Simulation summary

## beta-silicon carbide, substitutional palladium impurity at the carbon site
HSE06 results
E$_{ZPL}$ (hole capture, initial charge +1): 1.67 eV
Franck-Condon shift d$_{FC}$ for capture of a hole by a center of charge +1: 0.48 eV
average vibrational quantum for hole capture by a center of charge +1: 60 meV
classical barrier for nonradiative hole capture in charge state +1: 0.74 eV
peak emission energy E$_{em}$ for hole capture at charge +1 (if radiative): 1.19 eV
PL band width W(300 K) for hole capture by the +1 state: 0.44 eV